First-principles data

Q: What does HSE06 give for ScNaSeTe (#160)?
A: The calculated direct band gap is 2.303 eV and the hole conductivity effective mass (directional harmonic mean) is 0.341 m0.

Q: What does PET-MAD-S 1.6 (machine-learned potential) give for SnPtTi6 (#200)?
A: The bulk modulus B0 is 124 GPa.